Simulation summary

Crystal & Symmetry & System & Functional & Remark & Result \\
\hline
GeLuS & P4/nmm & - & HSE06 & - & volume per atom 19.9 A^3/atom \\
inverse Heusler CoFe2Si & - & (001) biaxial strain, ε = +1.5% & r²SCAN & - & volume per atom 10.9 A^3/atom \\
HgMg2Se5Zn2 & R3m & +3% strain along [11-20], no Poisson relaxation & r²SCAN & - & lowest Γ-point phonon frequency excluding acoustic modes (imaginary reported as negative) 22.19 cm-1 \\
AlLaPd2 & Pmmn & - & N12 & doubtful & DOS within ~0.2 eV of EF 0.625 states/eV per atom \\
GeSi3 & P-4m2 & at 3 GPa & LDA & - & volume per atom 19.8 A^3/atom \\
PtRh3 & Pmm2 & on the lattice of PtAu3 & PBEsol & doubtful & λep 1.100; electron mean free path (EMFP) at 300 K 1.434 nm \\
Ir5Pt & Cmmm & - & PBEsol & without LO-TO splitting & highest optical phonon frequency at Γ 199 cm-1 \\
Cd2PbSe3 & Imm2 & - & r²SCAN & - & volume per atom 32.1 A^3/atom \\